DFT results

formula; symmetry; case; theory; remark; result
rhombohedral double perovskite Ba₂LaIrO₆; -; F substituting for O, substitution level 1/18; HSE06; -; substitution energy -1.76 eV
trigonal Y₉In₃N₂; P-3m1, no. 164; Pb substituting for In (site 2 of 2), substitution level 1/6; BLYP; doubtful: it includes the strain energy of another functional's geometry; substitution energy 0.11 eV
monoclinic SrGa₄O₇; C2/c, no. 15; Sc substituting for Ga (site 2 of 2), substitution level 1/8; revTPSS; -; "theoretical largest energy gap near the Fermi level 2.908 eV; theoretical energy of the lowest unoccupied state relative to the highest occupied state 2.908 eV"
monoclinic Al₇P₄As₃; Cm, no. 8; neutral Al vacancy defect (site 4 of 7), pure-element reservoirs, 42-atom supercell; PET-OMat-S (machine-learned potential); -; formation energy 5.19 eV
orthorhombic HfCo₆Zn₅; Cmmm, no. 65; (0 1 0)-oriented surface, slab thickness = 12.2 Å; PBEsol; -; density of states within about 0.2 eV of the Fermi energy 1.319 states/eV per atom
tetragonal ScNbPd₁₄; P4/mmm, no. 123; Li substituting for Pd (site 2 of 5), substitution level 1/28; r²SCAN+SOC; doubtful: it includes the strain energy of another functional's geometry; substitution energy -1.09 eV
ScTiIr; -; (001) surface slab, about 8 Å thick, orientation given in the ordered crystal's axes, with zirconium in place of the outermost scandium; PBEsol; -; "nearest-neighbor distance averaged over all atoms 2.528 angstrom; distance between the outermost atomic planes 6.487 angstrom; distance from a substituted site to the nearest host atom in the film 2.612 angstrom"
monoclinic SrAsH; P2₁/m, no. 11; (1 1 0)-oriented surface, slab thickness = 6.3 Å; r²SCAN; -; theoretical min. direct gap 1.586 eV
tetragonal Ta₄N₅; I4/m, no. 87; -; WC; -; density of states within about 0.4 eV of the Fermi energy 0.199 states/eV per atom
monoclinic ordered Ta₁.₅Nb₀.₅O₅; Pm, no. 6; -; HSE06; -; theoretical energy gap 4.27 eV
monoclinic BiSbIn₆S₁₂; Pm, no. 6; -; PET-OMAD-S (machine-learned potential); -; "G_VRH 18.19 GPa; VRH-averaged elastic modulus E 45.51 GPa; max. Γ phonon freq. (computed cell) 337.6 1/cm; ΔE_mix vs. P21/m BiIn₃S₆ and P21/m SbIn₃S₆ -0.147 meV per atom; Poisson's ratio ν_H in the Hill approximation 0.251; speed of sound (longitudinal, polycrystalline) 3.274 km s⁻¹"
tetragonal YMnCrSi₂; I-4m2, no. 119; La substituting for Y, substitution level 1/5; MACE-MPA-0 (machine-learned potential); -; substitution energy 0.62 eV